Relaxed structures from a DFT study of these cases:
- a 2-atom Mn cluster on bare θ-TaN(0001), ending in Ta
- a single Mn adatom on bare θ-TaN(0001), ending in Ta
- a 3-atom Mn cluster on bare θ-TaN(0001), ending in Ta
- a 4-atom Mn cluster on bare θ-TaN(0001), ending in Ta
- a 5-atom Mn cluster on bare θ-TaN(0001), ending in Ta
- a 6-atom Mn cluster on bare θ-TaN(0001), ending in Ta

They can include metastable forms and reference structures, such as a clean host or a free molecule. Learned potentials proposed many of the starting structures, and made any amorphous part.

A slab (Mn5N36Ta48, net moment 16.2 μB), relaxed in PBEsol with the first 36 atoms held:
89
Lattice="10.1499 0 0 -5.0749 8.79 0 0 0 27.1" pbc="T T F"
Ta 0 0 2
Ta 5.075 0 2
Ta 2.537 1.465 2
Ta 7.612 1.465 2
Ta 0 2.93 2
Ta 5.075 2.93 2
Ta -2.538 4.395 2
Ta 2.537 4.395 2
Ta 0 5.86 2
Ta 5.075 5.86 2
Ta -2.538 7.325 2
Ta 2.537 7.325 2
N 3.383 0 3.44
N 8.458 0 3.44
N 0.846 1.465 3.44
N 5.921 1.465 3.44
N -1.692 2.93 3.44
N 3.383 2.93 3.44
N 0.846 4.395 3.44
N 5.921 4.395 3.44
N -1.692 5.86 3.44
N 3.383 5.86 3.44
N -4.229 7.325 3.44
N 0.846 7.325 3.44
Ta 0 0 4.88
Ta 5.075 0 4.88
Ta 2.537 1.465 4.88
Ta 7.612 1.465 4.88
Ta 0 2.93 4.88
Ta 5.075 2.93 4.88
Ta -2.538 4.395 4.88
Ta 2.537 4.395 4.88
Ta 0 5.86 4.88
Ta 5.075 5.86 4.88
Ta -2.538 7.325 4.88
Ta 2.537 7.325 4.88
N 3.384 0 6.319
N 8.459 -0.001 6.32
N 0.845 1.466 6.319
N 5.921 1.464 6.319
N 3.383 2.93 6.318
N 8.457 2.929 6.32
N 0.844 4.395 6.319
N 5.922 4.393 6.319
N -1.693 5.86 6.32
N 3.381 5.86 6.319
N -4.229 7.326 6.319
N 0.845 7.324 6.32
Ta 5.074 5.859 7.749
Ta 0.003 0.002 7.758
Ta 5.075 -0.001 7.758
Ta 2.538 1.466 7.754
Ta 7.615 1.462 7.759
Ta -0.001 2.93 7.758
Ta 5.075 2.926 7.755
Ta -2.536 4.393 7.756
Ta 2.533 4.394 7.755
Ta -0.004 5.861 7.759
Ta -2.537 7.329 7.758
Ta 2.535 7.326 7.756
N 3.389 0.009 9.175
N 8.47 0.008 9.167
N 0.851 1.474 9.175
N 5.924 1.45 9.17
N -1.682 2.917 9.173
N 3.374 2.914 9.156
N 0.831 4.391 9.17
N 5.927 4.386 9.168
N -1.691 5.875 9.167
N 3.372 5.861 9.168
N -4.222 7.338 9.168
N 0.829 7.327 9.173
Ta 0.003 0.019 10.63
Ta 5.069 0 10.632
Ta 2.531 1.454 10.622
Ta 7.623 1.457 10.633
Ta 0.002 2.925 10.632
Ta 5.064 2.898 10.626
Ta -2.51 4.405 10.639
Ta 2.515 4.369 10.626
Ta -0.012 5.865 10.633
Ta 5.076 5.862 10.601
Ta -2.523 7.337 10.63
Ta 2.532 7.354 10.639
Mn 6.615 3.11 12.649
Mn 1.923 5.819 12.649
Mn 4.241 4.415 12.718
Mn 6.593 5.706 12.697
Mn 4.182 7.098 12.697

A slab (Mn5N36Ta48, net moment 11.8 μB), relaxed in PBEsol with the first 36 atoms held:
89
Lattice="10.1499 0 0 -5.0749 8.79 0 0 0 27.1" pbc="T T F"
Ta 0 0 2
Ta 5.075 0 2
Ta 2.537 1.465 2
Ta 7.612 1.465 2
Ta 0 2.93 2
Ta 5.075 2.93 2
Ta -2.538 4.395 2
Ta 2.537 4.395 2
Ta 0 5.86 2
Ta 5.075 5.86 2
Ta -2.538 7.325 2
Ta 2.537 7.325 2
N 3.383 0 3.44
N 8.458 0 3.44
N 0.846 1.465 3.44
N 5.921 1.465 3.44
N -1.692 2.93 3.44
N 3.383 2.93 3.44
N 0.846 4.395 3.44
N 5.921 4.395 3.44
N -1.692 5.86 3.44
N 3.383 5.86 3.44
N -4.229 7.325 3.44
N 0.846 7.325 3.44
Ta 0 0 4.88
Ta 5.075 0 4.88
Ta 2.537 1.465 4.88
Ta 7.612 1.465 4.88
Ta 0 2.93 4.88
Ta 5.075 2.93 4.88
Ta -2.538 4.395 4.88
Ta 2.537 4.395 4.88
Ta 0 5.86 4.88
Ta 5.075 5.86 4.88
Ta -2.538 7.325 4.88
Ta 2.537 7.325 4.88
N 3.384 0.001 6.314
N 8.459 0.001 6.319
N 0.843 1.464 6.319
N 5.922 1.464 6.317
N -1.692 2.929 6.318
N 3.383 2.93 6.316
N 0.844 4.393 6.317
N 5.922 4.394 6.316
N -1.692 5.858 6.317
N 3.381 5.86 6.314
N -4.231 7.327 6.317
N 0.845 7.325 6.316
Ta 5.072 5.861 7.749
Ta -2.537 7.328 7.75
Ta -0.001 0 7.762
Ta 5.076 0.003 7.754
Ta 2.538 1.468 7.754
Ta 7.616 1.465 7.763
Ta -0.002 2.926 7.763
Ta 5.076 2.93 7.754
Ta -2.537 4.393 7.758
Ta 2.534 4.395 7.755
Ta -0.001 5.858 7.755
Ta 2.534 7.326 7.754
N 3.397 0.023 9.15
N 3.356 5.858 9.15
N 8.447 0.004 9.178
N 5.932 1.449 9.169
N 0.845 1.475 9.179
N 3.375 2.937 9.157
N 8.463 2.919 9.175
N 0.852 4.375 9.17
N 5.917 4.385 9.16
N -1.683 5.855 9.161
N 0.843 7.335 9.158
N 5.923 7.32 9.169
Ta 2.543 1.473 10.61
Ta 7.599 1.466 10.642
Ta 0.005 2.942 10.644
Ta 5.065 2.912 10.617
Ta -2.528 4.377 10.648
Ta 2.536 4.375 10.632
Ta 5.036 5.822 10.606
Ta 0.017 5.859 10.618
Ta -2.487 7.34 10.609
Ta 2.525 7.323 10.611
Ta 0.018 8.78 10.632
Ta 10.148 0.001 10.657
Mn -3.714 6.448 12.514
Mn 6 4.238 12.699
Mn -1.597 5.694 12.697
Mn 1.598 0.007 12.764
Mn 4.274 7.399 12.771

A slab (Mn5N36Ta48, net moment 11.9 μB), relaxed in PBEsol with the first 36 atoms held:
89
Lattice="10.1499 0 0 -5.0749 8.79 0 0 0 27.1" pbc="T T F"
Ta 0 0 2
Ta 5.075 0 2
Ta 2.537 1.465 2
Ta 7.612 1.465 2
Ta 0 2.93 2
Ta 5.075 2.93 2
Ta -2.538 4.395 2
Ta 2.537 4.395 2
Ta 0 5.86 2
Ta 5.075 5.86 2
Ta -2.538 7.325 2
Ta 2.537 7.325 2
N 3.383 0 3.44
N 8.458 0 3.44
N 0.846 1.465 3.44
N 5.921 1.465 3.44
N -1.692 2.93 3.44
N 3.383 2.93 3.44
N 0.846 4.395 3.44
N 5.921 4.395 3.44
N -1.692 5.86 3.44
N 3.383 5.86 3.44
N -4.229 7.325 3.44
N 0.846 7.325 3.44
Ta 0 0 4.88
Ta 5.075 0 4.88
Ta 2.537 1.465 4.88
Ta 7.612 1.465 4.88
Ta 0 2.93 4.88
Ta 5.075 2.93 4.88
Ta -2.538 4.395 4.88
Ta 2.537 4.395 4.88
Ta 0 5.86 4.88
Ta 5.075 5.86 4.88
Ta -2.538 7.325 4.88
Ta 2.537 7.325 4.88
N 3.384 0.001 6.314
N 8.46 0.002 6.319
N 0.843 1.464 6.319
N 5.922 1.465 6.318
N -1.692 2.93 6.319
N 3.383 2.93 6.316
N 0.845 4.393 6.318
N 5.922 4.394 6.318
N -1.692 5.858 6.317
N 3.381 5.86 6.314
N -4.23 7.327 6.318
N 0.845 7.325 6.316
Ta -0.001 0.001 7.763
Ta 5.076 0.002 7.754
Ta 2.538 1.468 7.754
Ta 7.616 1.465 7.763
Ta -0.002 2.927 7.763
Ta 5.076 2.93 7.754
Ta -2.537 4.394 7.758
Ta 2.534 4.395 7.754
Ta -0.001 5.859 7.754
Ta 5.072 5.861 7.75
Ta -2.537 7.328 7.75
Ta 2.534 7.326 7.754
N 3.398 0.023 9.15
N 3.356 5.859 9.15
N 8.446 0.005 9.179
N 5.932 1.449 9.17
N 0.848 1.477 9.179
N -1.685 2.919 9.175
N 3.375 2.937 9.157
N 0.854 4.377 9.17
N 5.918 4.386 9.162
N -1.683 5.857 9.162
N -4.228 7.322 9.169
N 0.844 7.335 9.157
Ta 2.544 1.473 10.61
Ta 7.6 1.466 10.643
Ta 0.005 2.942 10.643
Ta 5.066 2.911 10.616
Ta -2.527 4.375 10.647
Ta 2.536 4.374 10.631
Ta 5.031 5.822 10.609
Ta 0.021 5.858 10.616
Ta -2.483 7.343 10.61
Ta 2.527 7.323 10.61
Ta 0.019 8.781 10.631
Ta -0.001 0.001 10.658
Mn -3.715 6.434 12.51
Mn 6.004 4.233 12.7
Mn -1.594 5.705 12.702
Mn 1.599 0.004 12.777
Mn 4.273 7.409 12.777

A slab (Mn5N36Ta48, net moment 1 μB), relaxed in PBEsol with the first 36 atoms held:
89
Lattice="10.1499 0 0 -5.0749 8.79 0 0 0 27.1" pbc="T T F"
Ta 0 0 2
Ta 5.075 0 2
Ta 2.537 1.465 2
Ta 7.612 1.465 2
Ta 0 2.93 2
Ta 5.075 2.93 2
Ta -2.538 4.395 2
Ta 2.537 4.395 2
Ta 0 5.86 2
Ta 5.075 5.86 2
Ta -2.538 7.325 2
Ta 2.537 7.325 2
N 3.383 0 3.44
N 8.458 0 3.44
N 0.846 1.465 3.44
N 5.921 1.465 3.44
N -1.692 2.93 3.44
N 3.383 2.93 3.44
N 0.846 4.395 3.44
N 5.921 4.395 3.44
N -1.692 5.86 3.44
N 3.383 5.86 3.44
N -4.229 7.325 3.44
N 0.846 7.325 3.44
Ta 0 0 4.88
Ta 5.075 0 4.88
Ta 2.537 1.465 4.88
Ta 7.612 1.465 4.88
Ta 0 2.93 4.88
Ta 5.075 2.93 4.88
Ta -2.538 4.395 4.88
Ta 2.537 4.395 4.88
Ta 0 5.86 4.88
Ta 5.075 5.86 4.88
Ta -2.538 7.325 4.88
Ta 2.537 7.325 4.88
N 3.381 0.001 6.315
N 8.459 -0.001 6.317
N 0.844 1.468 6.318
N 5.92 1.467 6.317
N -1.692 2.93 6.32
N 3.381 2.931 6.317
N 0.845 4.393 6.32
N 5.921 4.395 6.318
N -1.69 5.86 6.317
N 3.384 5.859 6.316
N -4.228 7.324 6.316
N 0.846 7.323 6.317
Ta 5.072 0 7.747
Ta 2.531 1.468 7.756
Ta 7.611 1.462 7.757
Ta -0.003 2.933 7.766
Ta 5.071 2.933 7.755
Ta -2.534 4.396 7.757
Ta 2.537 4.394 7.758
Ta 0.003 5.859 7.759
Ta 5.077 5.857 7.757
Ta -2.538 7.326 7.753
Ta 2.542 7.321 7.753
Ta -5.074 8.788 7.754
N 3.357 0.002 9.149
N 0.84 1.483 9.169
N 5.907 1.47 9.161
N 3.364 2.935 9.164
N 8.457 2.929 9.176
N 0.848 4.391 9.185
N 5.922 4.414 9.168
N 3.396 5.843 9.162
N -1.679 5.88 9.16
N -4.216 7.31 9.162
N 0.854 7.306 9.163
N 3.398 8.773 9.152
Ta 0.002 0 10.611
Ta 2.523 1.485 10.624
Ta 7.577 1.47 10.64
Ta 5.064 2.973 10.634
Ta -2.517 4.445 10.608
Ta 2.528 4.407 10.626
Ta 0.013 5.85 10.643
Ta 5.095 5.887 10.637
Ta -2.521 7.335 10.625
Ta 2.569 7.295 10.619
Ta -0.036 8.754 10.594
Ta -0.016 2.912 10.656
Mn 6.894 2.839 12.48
Mn 8.666 0.337 12.689
Mn 4.624 1.421 12.691
Mn 1.232 8.074 12.663
Mn 6.625 1.122 13.857

A slab (Mn5N36Ta48, net moment 0.1 μB), relaxed in PBEsol with the first 36 atoms held:
89
Lattice="10.1499 0 0 -5.0749 8.79 0 0 0 27.1" pbc="T T F"
Ta 0 0 2
Ta 5.075 0 2
Ta 2.537 1.465 2
Ta 7.612 1.465 2
Ta 0 2.93 2
Ta 5.075 2.93 2
Ta -2.538 4.395 2
Ta 2.537 4.395 2
Ta 0 5.86 2
Ta 5.075 5.86 2
Ta -2.538 7.325 2
Ta 2.537 7.325 2
N 3.383 0 3.44
N 8.458 0 3.44
N 0.846 1.465 3.44
N 5.921 1.465 3.44
N -1.692 2.93 3.44
N 3.383 2.93 3.44
N 0.846 4.395 3.44
N 5.921 4.395 3.44
N -1.692 5.86 3.44
N 3.383 5.86 3.44
N -4.229 7.325 3.44
N 0.846 7.325 3.44
Ta 0 0 4.88
Ta 5.075 0 4.88
Ta 2.537 1.465 4.88
Ta 7.612 1.465 4.88
Ta 0 2.93 4.88
Ta 5.075 2.93 4.88
Ta -2.538 4.395 4.88
Ta 2.537 4.395 4.88
Ta 0 5.86 4.88
Ta 5.075 5.86 4.88
Ta -2.538 7.325 4.88
Ta 2.537 7.325 4.88
N 3.387 0 6.317
N 8.454 0 6.314
N 0.847 1.468 6.312
N 5.922 1.465 6.318
N 3.384 2.931 6.315
N 8.456 2.931 6.316
N 0.845 4.396 6.316
N 5.92 4.394 6.316
N -1.691 5.86 6.316
N 3.381 5.859 6.316
N -4.228 7.322 6.312
N 0.847 7.325 6.319
Ta -0.001 0 7.737
Ta 5.077 0 7.766
Ta 2.541 1.467 7.753
Ta 7.609 1.465 7.761
Ta -0.002 2.933 7.755
Ta 5.075 2.93 7.76
Ta -2.538 4.395 7.758
Ta 2.537 4.395 7.758
Ta 0 5.86 7.76
Ta 5.073 5.857 7.755
Ta -2.533 7.323 7.753
Ta 2.535 7.325 7.761
N 0.849 1.478 9.142
N 5.925 7.312 9.142
N 3.394 0 9.171
N 8.45 0 9.155
N 5.926 1.47 9.176
N 3.389 2.939 9.16
N 8.444 2.942 9.164
N 0.847 4.408 9.167
N 5.921 4.382 9.166
N 3.369 5.848 9.164
N -1.687 5.851 9.161
N 0.851 7.32 9.176
Ta 0.02 0 10.567
Ta 5.102 0 10.647
Ta 2.54 1.477 10.626
Ta 7.635 1.479 10.635
Ta -0.015 2.944 10.623
Ta 5.074 2.91 10.632
Ta 2.506 4.386 10.63
Ta 7.58 4.404 10.63
Ta 5.059 5.846 10.619
Ta -0.001 5.88 10.632
Ta -2.534 7.314 10.629
Ta 2.56 7.311 10.636
Mn 0.77 1.329 12.605
Mn -4.301 7.45 12.621
Mn 3.056 0.005 12.742
Mn 8.801 0.011 12.919
Mn 1.111 0.012 14.443

A slab (Mn5N36Ta48, net moment 17 μB), relaxed in r2SCAN+rVV10 with the first 36 atoms held:
89
Lattice="10.1499 0 0 -5.0749 8.79 0 0 0 27.1" pbc="T T F"
Ta 0 0 2
Ta 5.075 0 2
Ta 2.537 1.465 2
Ta 7.612 1.465 2
Ta 0 2.93 2
Ta 5.075 2.93 2
Ta -2.538 4.395 2
Ta 2.537 4.395 2
Ta 0 5.86 2
Ta 5.075 5.86 2
Ta -2.538 7.325 2
Ta 2.537 7.325 2
N 3.383 0 3.44
N 8.458 0 3.44
N 0.846 1.465 3.44
N 5.921 1.465 3.44
N -1.692 2.93 3.44
N 3.383 2.93 3.44
N 0.846 4.395 3.44
N 5.921 4.395 3.44
N -1.692 5.86 3.44
N 3.383 5.86 3.44
N -4.229 7.325 3.44
N 0.846 7.325 3.44
Ta 0 0 4.88
Ta 5.075 0 4.88
Ta 2.537 1.465 4.88
Ta 7.612 1.465 4.88
Ta 0 2.93 4.88
Ta 5.075 2.93 4.88
Ta -2.538 4.395 4.88
Ta 2.537 4.395 4.88
Ta 0 5.86 4.88
Ta 5.075 5.86 4.88
Ta -2.538 7.325 4.88
Ta 2.537 7.325 4.88
N 8.46 0.002 6.326
N 0.843 1.464 6.326
N 5.924 1.464 6.323
N -1.692 2.931 6.327
N 3.382 2.931 6.32
N 0.845 4.392 6.323
N 5.922 4.397 6.324
N -1.694 5.86 6.324
N 3.385 5.859 6.322
N -4.23 7.326 6.328
N 0.845 7.326 6.32
N -1.692 8.788 6.322
Ta 0 0 7.776
Ta 5.076 0.001 7.762
Ta 2.535 1.464 7.76
Ta 7.616 1.466 7.776
Ta -0.003 2.927 7.776
Ta 5.077 2.931 7.76
Ta -2.538 4.396 7.772
Ta 2.535 4.394 7.763
Ta -0.002 5.859 7.76
Ta 5.075 5.862 7.774
Ta -2.54 7.326 7.774
Ta 2.539 7.326 7.76
N 3.396 0.007 9.178
N 8.449 0.006 9.196
N 0.845 1.476 9.196
N 5.932 1.456 9.184
N -1.69 2.926 9.198
N 3.376 2.939 9.162
N 0.848 4.381 9.184
N 5.915 4.392 9.184
N -1.687 5.864 9.184
N 3.371 5.853 9.178
N -4.226 7.319 9.207
N 0.841 7.336 9.162
Ta 2.563 1.485 10.611
Ta 5.056 2.908 10.61
Ta 0.029 5.865 10.61
Ta 2.507 7.312 10.611
Ta -0.006 0.011 10.681
Ta 7.6 1.466 10.685
Ta 0.005 2.941 10.685
Ta -2.536 4.392 10.679
Ta 2.534 4.38 10.656
Ta 5.034 5.826 10.668
Ta -2.488 7.343 10.668
Ta 0.015 8.785 10.656
Mn 1.505 0.311 12.89
Mn 6.205 3.954 12.902
Mn -1.452 5.392 12.902
Mn -3.767 6.523 12.908
Mn 4.053 7.642 12.89

A slab (Mn5N36Ta48, net moment 13 μB), relaxed in RPBE with the first 36 atoms held:
89
Lattice="10.1499 0 0 -5.0749 8.79 0 0 0 27.1" pbc="T T F"
Ta 0 0 2
Ta 5.075 0 2
Ta 2.537 1.465 2
Ta 7.612 1.465 2
Ta 0 2.93 2
Ta 5.075 2.93 2
Ta -2.538 4.395 2
Ta 2.537 4.395 2
Ta 0 5.86 2
Ta 5.075 5.86 2
Ta -2.538 7.325 2
Ta 2.537 7.325 2
N 3.383 0 3.44
N 8.458 0 3.44
N 0.846 1.465 3.44
N 5.921 1.465 3.44
N -1.692 2.93 3.44
N 3.383 2.93 3.44
N 0.846 4.395 3.44
N 5.921 4.395 3.44
N -1.692 5.86 3.44
N 3.383 5.86 3.44
N -4.229 7.325 3.44
N 0.846 7.325 3.44
Ta 0 0 4.88
Ta 5.075 0 4.88
Ta 2.537 1.465 4.88
Ta 7.612 1.465 4.88
Ta 0 2.93 4.88
Ta 5.075 2.93 4.88
Ta -2.538 4.395 4.88
Ta 2.537 4.395 4.88
Ta 0 5.86 4.88
Ta 5.075 5.86 4.88
Ta -2.538 7.325 4.88
Ta 2.537 7.325 4.88
N 3.383 0 6.344
N 8.46 0.002 6.347
N 0.843 1.464 6.347
N 5.923 1.465 6.346
N -1.692 2.93 6.349
N 3.383 2.93 6.343
N 0.845 4.393 6.346
N 5.922 4.396 6.346
N -1.693 5.859 6.346
N 3.383 5.86 6.344
N -4.23 7.326 6.348
N 0.845 7.325 6.343
Ta 0 0 7.82
Ta 5.076 0.001 7.807
Ta 2.537 1.466 7.806
Ta 7.615 1.466 7.818
Ta -0.002 2.927 7.818
Ta 5.078 2.931 7.807
Ta -2.537 4.394 7.818
Ta 2.535 4.395 7.807
Ta -0.003 5.858 7.807
Ta 5.073 5.861 7.811
Ta -2.538 7.327 7.811
Ta 2.536 7.326 7.806
N 3.396 0.018 9.236
N 3.379 2.937 9.236
N 3.361 5.858 9.236
N 0.842 7.332 9.236
N 8.449 0.005 9.263
N 0.845 1.475 9.263
N 5.93 1.452 9.253
N -1.688 2.923 9.265
N 0.852 4.38 9.253
N 5.919 4.389 9.251
N -1.686 5.859 9.251
N -4.227 7.321 9.263
Ta 2.551 1.48 10.71
Ta 5.065 2.908 10.713
Ta 2.536 4.379 10.742
Ta 5.036 5.828 10.741
Ta 0.024 5.857 10.713
Ta -2.49 7.343 10.741
Ta 2.517 7.32 10.71
Ta 0.014 8.783 10.742
Ta -0.004 0.006 10.775
Ta 7.604 1.463 10.761
Ta 0.005 2.937 10.761
Ta -2.527 4.376 10.774
Mn -3.752 6.498 12.741
Mn 1.603 0.125 12.993
Mn 6.035 4.173 12.966
Mn -1.557 5.65 12.966
Mn 4.165 7.464 12.993

A slab (Mn5N36Ta48, net moment 7.4 μB), relaxed in r2SCAN+rVV10 with the first 36 atoms held:
89
Lattice="10.1499 0 0 -5.0749 8.79 0 0 0 27.1" pbc="T T F"
Ta 0 0 2
Ta 5.075 0 2
Ta 2.537 1.465 2
Ta 7.612 1.465 2
Ta 0 2.93 2
Ta 5.075 2.93 2
Ta -2.538 4.395 2
Ta 2.537 4.395 2
Ta 0 5.86 2
Ta 5.075 5.86 2
Ta -2.538 7.325 2
Ta 2.537 7.325 2
N 3.383 0 3.44
N 8.458 0 3.44
N 0.846 1.465 3.44
N 5.921 1.465 3.44
N -1.692 2.93 3.44
N 3.383 2.93 3.44
N 0.846 4.395 3.44
N 5.921 4.395 3.44
N -1.692 5.86 3.44
N 3.383 5.86 3.44
N -4.229 7.325 3.44
N 0.846 7.325 3.44
Ta 0 0 4.88
Ta 5.075 0 4.88
Ta 2.537 1.465 4.88
Ta 7.612 1.465 4.88
Ta 0 2.93 4.88
Ta 5.075 2.93 4.88
Ta -2.538 4.395 4.88
Ta 2.537 4.395 4.88
Ta 0 5.86 4.88
Ta 5.075 5.86 4.88
Ta -2.538 7.325 4.88
Ta 2.537 7.325 4.88
N 3.383 0 6.323
N 0.844 1.466 6.323
N 5.919 1.467 6.323
N -1.692 2.931 6.322
N 3.383 2.931 6.324
N 0.846 4.394 6.326
N 5.92 4.396 6.325
N -1.691 5.861 6.325
N 3.384 5.858 6.325
N -4.227 7.323 6.325
N 0.846 7.324 6.324
N 3.383 8.789 6.322
Ta 5.074 0.001 7.766
Ta 2.536 1.466 7.765
Ta 7.61 1.466 7.762
Ta -0.001 2.931 7.771
Ta 5.073 2.932 7.771
Ta -2.537 4.396 7.766
Ta 2.538 4.394 7.773
Ta 0 5.859 7.772
Ta 5.077 5.858 7.772
Ta -2.536 7.325 7.771
Ta 2.538 7.322 7.766
Ta -5.074 8.788 7.764
N 3.374 0.002 9.178
N 0.835 1.472 9.177
N 5.913 1.472 9.177
N -1.69 2.933 9.18
N 3.368 2.935 9.189
N 0.846 4.386 9.196
N 5.924 4.41 9.191
N -1.689 5.871 9.185
N 3.39 5.851 9.185
N -4.215 7.315 9.187
N 0.851 7.311 9.186
N 3.393 8.779 9.173
Ta 7.616 1.444 10.618
Ta 2.509 1.481 10.627
Ta -2.53 4.414 10.631
Ta 2.57 7.294 10.64
Ta -5.061 8.771 10.633
Ta -0.003 8.776 10.644
Ta -0.032 2.91 10.674
Ta 5.057 2.963 10.67
Ta 2.509 4.4 10.67
Ta 0.006 5.843 10.66
Ta 5.092 5.884 10.671
Ta -2.507 7.342 10.675
Mn 4.301 1.379 12.842
Mn 8.464 0.177 12.901
Mn 6.795 2.797 12.856
Mn 0.924 7.649 12.892
Mn 6.29 0.887 14.586

A slab (Mn5N36Ta48, net moment 3.2 μB), relaxed in RPBE with the first 36 atoms held:
89
Lattice="10.1499 0 0 -5.0749 8.79 0 0 0 27.1" pbc="T T F"
Ta 0 0 2
Ta 5.075 0 2
Ta 2.537 1.465 2
Ta 7.612 1.465 2
Ta 0 2.93 2
Ta 5.075 2.93 2
Ta -2.538 4.395 2
Ta 2.537 4.395 2
Ta 0 5.86 2
Ta 5.075 5.86 2
Ta -2.538 7.325 2
Ta 2.537 7.325 2
N 3.383 0 3.44
N 8.458 0 3.44
N 0.846 1.465 3.44
N 5.921 1.465 3.44
N -1.692 2.93 3.44
N 3.383 2.93 3.44
N 0.846 4.395 3.44
N 5.921 4.395 3.44
N -1.692 5.86 3.44
N 3.383 5.86 3.44
N -4.229 7.325 3.44
N 0.846 7.325 3.44
Ta 0 0 4.88
Ta 5.075 0 4.88
Ta 2.537 1.465 4.88
Ta 7.612 1.465 4.88
Ta 0 2.93 4.88
Ta 5.075 2.93 4.88
Ta -2.538 4.395 4.88
Ta 2.537 4.395 4.88
Ta 0 5.86 4.88
Ta 5.075 5.86 4.88
Ta -2.538 7.325 4.88
Ta 2.537 7.325 4.88
N 3.383 0 6.344
N 0.844 1.466 6.346
N 5.919 1.467 6.343
N -1.692 2.932 6.344
N 3.382 2.931 6.346
N 0.845 4.394 6.349
N 5.921 4.396 6.347
N -1.691 5.861 6.348
N 3.384 5.859 6.347
N -4.228 7.324 6.347
N 0.846 7.323 6.346
N 3.384 8.788 6.344
Ta 5.073 0 7.806
Ta 2.535 1.466 7.81
Ta 7.611 1.466 7.803
Ta -0.001 2.932 7.815
Ta 5.073 2.933 7.813
Ta -2.537 4.397 7.812
Ta 2.537 4.395 7.816
Ta 0.001 5.859 7.817
Ta 5.077 5.859 7.815
Ta -2.537 7.325 7.814
Ta 2.539 7.322 7.811
Ta -5.073 8.788 7.811
N 3.374 0.001 9.244
N 0.836 1.473 9.248
N 5.913 1.475 9.236
N -1.69 2.934 9.245
N 3.394 8.779 9.24
N 3.37 2.935 9.255
N 0.845 4.386 9.266
N 5.924 4.408 9.258
N 3.391 5.848 9.252
N -1.688 5.87 9.256
N -4.215 7.315 9.256
N 0.85 7.312 9.252
Ta 7.613 1.446 10.694
Ta 2.516 1.483 10.719
Ta -2.534 4.41 10.726
Ta 2.515 4.399 10.748
Ta 2.565 7.299 10.734
Ta -5.062 8.776 10.733
Ta -0.002 8.782 10.725
Ta -0.027 2.91 10.758
Ta 5.06 2.955 10.759
Ta 0.005 5.847 10.753
Ta 5.091 5.878 10.75
Ta -2.51 7.338 10.754
Mn 4.368 1.343 12.931
Mn 6.814 2.699 12.922
Mn 8.444 0.228 12.975
Mn 1.004 7.773 12.96
Mn 6.289 0.916 14.659

A slab (Mn6N36Ta48, net moment 7.8 μB), relaxed in PBEsol with the first 36 atoms held:
90
Lattice="10.1499 0 0 -5.0749 8.79 0 0 0 27.1" pbc="T T F"
Ta 0 0 2
Ta 5.075 0 2
Ta 2.537 1.465 2
Ta 7.612 1.465 2
Ta 0 2.93 2
Ta 5.075 2.93 2
Ta -2.538 4.395 2
Ta 2.537 4.395 2
Ta 0 5.86 2
Ta 5.075 5.86 2
Ta -2.538 7.325 2
Ta 2.537 7.325 2
N 3.383 0 3.44
N 8.458 0 3.44
N 0.846 1.465 3.44
N 5.921 1.465 3.44
N -1.692 2.93 3.44
N 3.383 2.93 3.44
N 0.846 4.395 3.44
N 5.921 4.395 3.44
N -1.692 5.86 3.44
N 3.383 5.86 3.44
N -4.229 7.325 3.44
N 0.846 7.325 3.44
Ta 0 0 4.88
Ta 5.075 0 4.88
Ta 2.537 1.465 4.88
Ta 7.612 1.465 4.88
Ta 0 2.93 4.88
Ta 5.075 2.93 4.88
Ta -2.538 4.395 4.88
Ta 2.537 4.395 4.88
Ta 0 5.86 4.88
Ta 5.075 5.86 4.88
Ta -2.538 7.325 4.88
Ta 2.537 7.325 4.88
N 3.383 0.001 6.316
N 0.848 1.469 6.316
N 5.918 1.465 6.317
N -1.691 2.93 6.316
N 3.383 2.931 6.319
N 0.847 4.395 6.319
N 5.92 4.394 6.319
N -1.69 5.858 6.317
N 3.382 5.859 6.319
N 0.845 7.324 6.319
N 5.921 7.321 6.315
N 3.379 8.789 6.315
Ta -0.001 -0.001 7.739
Ta 2.54 1.468 7.756
Ta 7.607 1.464 7.75
Ta 0.002 2.934 7.756
Ta 5.072 2.931 7.76
Ta 2.538 4.396 7.764
Ta 7.613 4.392 7.756
Ta 0.002 5.858 7.76
Ta 5.074 5.856 7.757
Ta -2.536 7.32 7.75
Ta 2.533 7.322 7.757
Ta -0.003 8.789 7.756
N 8.439 0.002 9.156
N 0.855 1.482 9.161
N 5.904 1.47 9.169
N 3.386 2.943 9.181
N 8.452 2.932 9.155
N 0.855 4.404 9.181
N 5.923 4.386 9.176
N -1.679 5.848 9.169
N 3.376 5.849 9.175
N -4.218 7.31 9.156
N 0.836 7.323 9.176
N -1.687 8.786 9.155
Ta 0.017 0.029 10.562
Ta 5.074 0.011 10.623
Ta 2.563 1.46 10.638
Ta 7.606 1.501 10.609
Ta -0.017 2.949 10.638
Ta 5.075 2.939 10.642
Ta -2.528 4.4 10.623
Ta 2.528 4.379 10.65
Ta 0.007 5.865 10.642
Ta 5.062 5.851 10.642
Ta -2.503 7.338 10.609
Ta 2.536 7.309 10.642
Mn 9.182 0.947 12.649
Mn -3.771 8.425 12.649
Mn 1.192 2.066 12.735
Mn 6.601 5.974 12.726
Mn 1.873 8.703 12.726
Mn 4.165 7.215 12.8
